With optB88-vdW//rev-vdW-DF2, we obtain for NiHCl_ads → NiCl_ads + H_ads on aluminum-terminated NiAl(100) (remark: the same calculation in rev-vdW-DF2 missed its lab check) a forward barrier E_a,fwd, referenced to the adsorbed reactant of 0.61 eV.

Calculations on the reaction cyclo[CCHCHCHCH]* → cyclo[CCCHCHCH]* + H* on Al-terminated Ni2Al3(10-11) with RPBE//rev-vdW-DF2 (remark: the barrier may be far too high, as the path may not begin at the reactant's lowest pose) yield a forward barrier E_a,fwd, referenced to the adsorbed reactant of 1.52 eV.

Calculations on the dissociation of adsorbed MoF₆ into adsorbed MoF₅ and F on F-precovered Mo(321) (10.8 F atoms per nm²) (1.11 nm² surface supercell) with optB88-vdW//rev-vdW-DF2 (remark: the same calculation in rev-vdW-DF2 missed its lab check on clean surfaces' barriers; it may split as it lands) yield a forward barrier E_a,fwd, referenced to the adsorbed reactant of 0.22 eV.

With rev-vdW-DF2, we obtain for CH₂NH₂_ads → CH₂NH_ads + H_ads on silicon-terminated Mo₅Si₃(110) (remark: this method missed its lab check) a forward barrier E_a,fwd, referenced to the adsorbed reactant of 1.00 eV.

Calculations on CH₂OH* ⟶ HCHO* + H* on the Si-terminated ZrSi₂(021) surface (c < a < b) with optB88-vdW//rev-vdW-DF2 (remark: the same calculation in rev-vdW-DF2 missed its lab check) yield a forward barrier E_a,fwd, referenced to the adsorbed reactant of 0.75 eV.

Calculations on the reaction Al(CH3)2(Cp)* → Al(CH3)(Cp)* + CH3* on Al-terminated D023-ZrAl3(110) with rev-vdW-DF2 (remark: this method missed its lab check; the saddle has no imaginary mode on a rigid slab) yield a forward barrier E_a,fwd, referenced to the adsorbed reactant of 0.00 eV and an energy of the activated complex relative to the reactant in the gas phase of -1.44 eV.

Calculations on the dissociation of adsorbed SiI₂OH into adsorbed SiI₂ and OH on Si-terminated hexagonal MoSi₂(101̄1) with rev-vdW-DF2 (remark: this method missed its lab check) yield a forward barrier E_a,fwd, referenced to the adsorbed reactant of 0.12 eV.

Calculations on Si₃H₈* → SiH₃SiH₂* + SiH₃* on Si-terminated Mo₃Si(110) with 8.9 preadsorbed Si atoms/nm² (1.35 nm² surface supercell) with optB88-vdW//rev-vdW-DF2 (remark: the same calculation in rev-vdW-DF2 missed its lab check on clean surfaces' barriers) yield a forward barrier E_a,fwd, referenced to the adsorbed reactant of 0.91 eV, an activation energy of the reverse reaction from the separately adsorbed products of 2.01 eV and an energy of the activated complex relative to the reactant in the gas phase of 0.20 eV.

Calculations on the reaction Ru(chd)(CO)3* → Ru(chd)(CO)2* + CO* on Ru(10-15) (chd: 1,3-cyclohexadiene) with rev-vdW-DF2 (remark: this method missed its lab check; the barrier may be far too high, as the path may not begin at the reactant's lowest pose; it probably has a faster way to split) yield a forward barrier E_a,fwd, referenced to the adsorbed reactant of 0.39 eV.

Calculations on the reaction NiCp(NO)* → Ni(cyclo[CCHCHCHCH])(NO)* + H* on Ni/Si-terminated NiSi(111) precovered with 2.6 H per nm² (1.16 nm² surface supercell) with optB88-vdW//rev-vdW-DF2 (remark: the same calculation in rev-vdW-DF2 missed its lab check on clean surfaces' barriers; the layer rearranges into a higher form than its reference, and a lower one may exist) yield a forward barrier E_a,fwd, referenced to the adsorbed reactant of 1.65 eV, an energy of the activated complex relative to the reactant in the gas phase of -0.72 eV and a transition-state destabilization relative to the clean surface, both energies referenced to the gas (positive = less stable) of 0.37 eV.

With optB88-vdW//rev-vdW-DF2, we obtain for the reaction H2O2* → 2 OH* on Ir(111) precovered with 9.7 O per nm² (1.03 nm² cell) (remark: the same calculation in rev-vdW-DF2 missed its lab check on clean surfaces' barriers; the layer rearranges into a higher form than its reference, and a lower one may exist; a structure isn't fully relaxed; the search may have missed a lower arrangement of the layer) a forward barrier E_a,fwd, referenced to the adsorbed reactant of 0.17 eV and an activation energy of the reverse reaction from the separately adsorbed products of 1.84 eV.

With r2SCAN+rVV10//rev-vdW-DF2, we obtain for the reaction SiH4* → SiH3* + H* on Si-terminated NbSi2(10-12) precovered with 3.9 N(CH3)2 per nm² (1.53 nm² cell) (remark: the same calculation in rev-vdW-DF2 missed its lab check on clean surfaces' barriers; the layer rearranges into a higher form than its reference, and a lower one may exist; it may split as it lands) a forward barrier E_a,fwd, referenced to the adsorbed reactant of 0.00 eV.